Calculated properties

Ti₃Nb₃Bi₂ (No. 155), (101̄0)-oriented surface, d_slab = 6.5 Å by PBEsol => γ_surf 1.73 J m⁻²
PtNiAl₂ (No. 139), (100)-oriented surface, d_slab = 8.3 Å by SevenNet-0 (machine-learned potential) => γ_surf 1.04 J m⁻²
B2 CoFe (No. 221), (110)-oriented surface, d_slab = 9.9 Å by PBEsol => γ_surf 2.62 J m⁻²
LiCdO₂ (No. 166), (112̄0)-oriented surface, d_slab = 6.4 Å by MACE-MPA-0 (machine-learned potential) => γ_surf 0.77 J m⁻²